Simulation summary

compound; space group; system; functional; remark; result
In5N3P2; R3m; (11-20) surface, 7.5 Å film; PBEsol; -; electron affinity χ 4.7 eV
stannite Ag2CdGeSe4; -; (100) surface plane, 14.7 Å thick film; LDA; -; electron affinity χ 5.4 eV
La2NiCuGe4; C2; Ga_Ge (site 2 of 4), substitution level 1/16; PBEsol; -; density of states within about 0.4 eV of the Fermi energy 0.374 states/eV per atom
Ti2GaN; P63/mmc; In_Ti, with 6.25% indium; PBEsol; -; density of states within about 0.4 eV of the Fermi energy 0.442 states/eV per atom
Pd12AgSn3; P4/mmm; neutral Ag-on-Sn antisite (site 1 of 2), 32-atom cell; r2SCAN; -; "mean radial shift ⟨Δr⟩ of the defect's first neighbours (negative if inward) 0.012 Å; largest atomic shift in the host crystal 0.055 Å"
Cu7GaSi2; I4/mmm; Pb_Ga, substitution level 1/5; HSE06; -; energy of substitution 0.8 eV
Mg5Zn; Pmmm; Cd_Zn, substitution level 1/12; HSE12s; -; density of states within about 0.4 eV of the Fermi energy 0.348 states/eV per atom
Ti2ZrMoC4; R3m; Lu_Zr, substitution level 1/4; HSE06; -; energy of substitution 1.2 eV
TiNbGe; P-62m; -; BEEF-vdW; -; density of states within about 0.2 eV of the Fermi energy 0.777 states/eV per atom
CoPd3; I4/mmm; Ni_Pd (site 2 of 2), substitution level 1/24; PBEsol; -; "density of states within about 0.4 eV of the Fermi energy 1.285 states/eV per atom; degree of spin polarisation around E_F -53.45 %; net spin magnetization integrated over the cell 23.44 Bohr magnetons; maximum spin magnetic moment on a single atom 2.076 Bohr magnetons"
TiCr2; Fd-3m; -; LDA; -; density of states within about 0.4 eV of the Fermi energy 0.697 states/eV per atom
Y8Ni; P-62m; Y_i^×, 27 atoms per supercell; HSE06; -; density of states within about 0.4 eV of the Fermi energy 0.907 states/eV per atom
Sc2Co3Al; R-3m; Si substituting for Al, 1 in 4; r2SCAN; -; "a 5.031 Å; c 11.33 Å; average distance from the dopant site to its 6 nearest neighbors 2.338 Å; relative variation of the volume per atom -1.126 %"
Ir2Sb2SeS; P21; -; revM11; -; theoretical band gap 6.9 eV
SrMg2Zn2Ge2; R-3m; -; GAM; -; density of states within about 0.4 eV of the Fermi energy 0.312 states/eV per atom
Ba3MgGe2; Ibam; (010) surface plane, 7.7 Å thick film; MACE-MPA-0 (machine-learned potential); -; surface energy γ 0.3 J m-2
ScMn2Al5; I4/mmm; (100) surface, 5.9 Å film; r2SCAN; -; surface energy γ 1.6 J m-2
YSi2; P6/mmm; -; r²SCAN+D3(BJ); -; density of states within about 0.4 eV of the Fermi energy 0.510 states/eV per atom
RbK3Cu2As2; Pm; V_As^× (8-fold site), 32 atoms per supercell; RS-DDH; doubtful: a label or description may not fit the structure that was computed; theoretical largest eigenvalue gap in the neighborhood of the Fermi level 0.920 eV
Co2Pt2NiAl; P4mm; (110) surface plane, 3.8 Å thick film; LDA; -; "density of states within about 0.2 eV of the Fermi energy 1.560 states/eV per atom; maximum spin magnetic moment on a single atom 1.998 Bohr magnetons"
ScNbSi; I4/mmm; -; SevenNet-0 (machine-learned potential); -; E_f -0.7 eV/atom
SrSnGeO5; C2/c; neutral Sn vacancy, 32-atom cell; PBEsol; -; "mean radial shift ⟨Δr⟩ of the defect's first neighbours (negative if inward) -0.045 Å; largest atomic shift in the host crystal 0.676 Å"
La6SnSb; P4/mmm; -; r2SCAN; -; "a 5.023 Å; c 10.04 Å"
Ta3Mo; Imma; (110) surface plane, 7.9 Å thick film; HSE06; doubtful: it includes the strain energy of another functional's geometry; surface energy γ 3.1 J m-2